Calculated properties

Ti3Ga4 [Immm], +2% uniaxial strain along [100]
functional: r2SCAN meta-GGA
density of states within about 0.2 eV of the Fermi energy: 0.501 states/eV per atom
E_strain: 1.979 meV atom⁻¹
σ (uniaxial, tension positive): 2.328 GPa

Fe6NiPtN2 [P4/mmm], P4/mmm order with 33% unlike pairs
functional: BEEF-vdW
density of states within about 0.4 eV of the Fermi energy: 0.929 states/eV per atom
DOS spin polarization near EF: -61.66 %
maximum local spin moment: 2.585 μB

BaSr2Mg3O6 [C2], strained +4.5% in shear between [100] and [010]
functional: HSE06 hybrid DFT
computed lowest direct bandgap: 4.795 eV
hole effective mass (harmonic mean over directions): 2.784 m0
E_strain: 4.249 meV atom⁻¹
shear stress τ: 1.912 GPa

Ba6Pt5O15 [R32]
functional: SevenNet-0 (machine-learned potential)
volume: 16.2 Å³ per atom

GdCuSi [P6_3/mmc]
functional: mBEEF
net magnetization: 2.37 μB per atom
measured: GdCuSi (AlB2 type, P6/mmm): saturation moment per atom 2.3 μB

TaW2Ge [Ama2]
functional: SCAN
remark: doubtful: it includes the strain energy of another functional's geometry
enthalpy of formation: -0.04 eV/atom

Mg2Pd6B [Fm-3m]
functional: r2SCAN meta-GGA
density of states within about 0.2 eV of the Fermi energy: 0.275 states/eV per atom
G_Hill: 54.05 GPa
VRH Young's modulus: 144.8 GPa
elastic stiffness c11: 203.1 GPa
elastic stiffness c12: 124.6 GPa
elastic stiffness c44: 66.92 GPa

zinc-blende PbTe
functional: DFT-LDA
remark: doubtful: the gap is so narrow that the bands may be inverted
hole effective mass (harmonic mean over directions): 0.394 m0
measured: PbTe (rock salt, Fm-3m): hole mass 0.2 m_e

Tl2PdO2 [Immm]
functional: DFT (PBEsol)
remark: without LO-TO splitting
top zone-centre optical mode: 451 cm⁻¹

LiUO3 [R-3c]
functional: PBEsol+U
electron band mass: 2.01 m0

Hf4SnBN4 [I4/m]
functional: DFT (PBEsol)
computed VBM–CBM gap: 0.00 eV

Ca3N2 [P-3m1]
functional: r2SCAN meta-GGA
a-axis lattice constant: 3.881 Å
length of lattice vector c: 6.565 Å
crystallographic density Dx: 2.875 g/cm3
average nearest-neighbour interatomic distance: 2.417 Å
measured: Ca3N2 (β): density 2.64 g/cm³ (X-ray)

Ba6Bi3N2 [I4/mmm], uniaxial strain ε = +1% along [110]
functional: r2SCAN meta-GGA
a-axis lattice constant: 5.407 Å
length of lattice vector c: 28.54 Å
crystallographic density Dx: 5.886 g/cm3
average nearest-neighbour interatomic distance: 2.909 Å
shortest center-to-vertex distance in the Bi coordination polyhedron: 3.644 Å
longest Bi bond length in the first coordination shell: 4.308 Å

MgSiO3 post-perovskite, uniaxial strain ε = -1.2% along [100]
functional: DFT (PBEsol)
E_strain: 2.326 meV atom⁻¹
σ (uniaxial, tension positive): -7.211 GPa

YAlCO [R-3m]
functional: SevenNet-0 (machine-learned potential)
enthalpy of formation: -1.65 eV/atom

ZrSnSe4, 2D sheet, ε_biax = -1% in plane
functional: DFT-LDA
density of states within about 0.2 eV of the Fermi energy: 0.218 states/eV per atom